formula, symmetry, system, method, remark, highest-frequency Γ mode without LO–TO splitting [cm-1]
cubic CuBC4N4, "P-43m, no. 215", (001) in-plane biaxial strain of -1.6%, r2SCAN+D4, without LO-TO splitting, 2322